## MoPt2-type WPt2
PBEsol results
density of states within about 0.4 eV of the Fermi level: 0.515 states/eV per atom

## LaCrOSe2 (C2/m, #12)
r²SCAN results
density of states within about 0.4 eV of the Fermi level: 0.071 states/eV per atom
spin polarisation near the Fermi level: 63.07 %
largest spin moment on one atom: 3.082 μB

## MgHfPtPd (F-43m, #216), neutral antisite Hf on the Pt sublattice, 32-atom supercell
LDA results
density of states within about 0.4 eV of the Fermi level: 0.642 states/eV per atom

## La2FeGaC (P4/mmm, #123)
PBEsol results
density of states within about 0.4 eV of the Fermi level: 0.734 states/eV per atom
spin polarisation near the Fermi level: -4.53 %
shear modulus (Hill average): 42.37 GPa
Young's modulus (Hill average): 110.2 GPa
elastic constant C11: 174.3 GPa
elastic constant C12: 36.21 GPa

## Fe3Co3Pt2Ni2 (Pm, #6), Ir substitutional on Pt (14-fold site), 1/6 substitution
v2-sregTM results
density of states within about 0.4 eV of the Fermi level: 0.792 states/eV per atom
spin polarisation near the Fermi level: -50.27 %
net spin moment of the cell: 48.18 μB
largest spin moment on one atom: 2.849 μB

## MgTaRuCo (F-43m, #216), neutral antisite Ru on the Mg sublattice, 32-atom supercell
rVV10 results
density of states within about 0.4 eV of the Fermi level: 0.495 states/eV per atom
spin polarisation near the Fermi level: 6.60 %
net spin moment of the cell: 2.675 μB
largest spin moment on one atom: 0.603 μB

## Sc8C3NS3 (R-3m, #166), Hf substitutional on Sc (6-fold site), 1/16 substitution
MS1 results
density of states within about 0.4 eV of the Fermi level: 0.281 states/eV per atom

## Rb3PtO4 (I4/mmm), neutral Rb vacancy (4-fold site), 32-atom cell
r²SCAN results
density of states within about 0.4 eV of the Fermi level: 0.981 states/eV per atom

## Ti2Rh (I4/mmm, #139), In substitutional on Rh, 11.1% In substitution
PBEsol results
density of states within about 0.4 eV of the Fermi level: 0.675 states/eV per atom

## Au4Ag (I4/mmm), neutral Au vacancy (next to 12 Au), 25-atom cell
LDA results
density of states within about 0.4 eV of the Fermi level: 0.264 states/eV per atom

## CaLaBi6 (P4/mmm, #123), neutral Bi vacancy (next to 8 Bi, 2 Ca and 2 La), 32-atom supercell
HSE06 results
remark: doubtful
density of states within about 0.4 eV of the Fermi level: 0.496 states/eV per atom

## ordered Ge1.5Sn1.5Pb (C2, #5)
PBEsol results
density of states within about 0.4 eV of the Fermi level: 0.160 states/eV per atom